Simulation summary

an extra Cl atom in amorphous W4N, in one cell, at the highest saddle of the easiest endless path, with nearby atoms W 2.29, W 2.33, W 2.37, N 2.58, W 2.58, W 2.83, W 2.90 Å away / r2SCAN (remark: a learned potential made the glass) / AIM charge of Cl -0.83 e / est. partial vol. of Cl 14.4 Å³ / maximum host-atom displacement d_max (found for tungsten) 1.15 Å
bare bixbyite In2O3(111), Cl atom (bonded to 2 In of the surface) of reacted Cl2 (split into Cl (on O) and Cl (on In)), coverage 0.56 per nm² / r²SCAN on r²SCAN+rVV10 geometries (remark: other products may be lower) / net Bader charge of the chlorine atom in the ground state -0.67 e / Cl Bader charge (core-hole state, incl. hole charge) 0.03 e / change in adsorbate Bader electron population from the ground state to the core-hole state (overestimates electron transfer) 0.29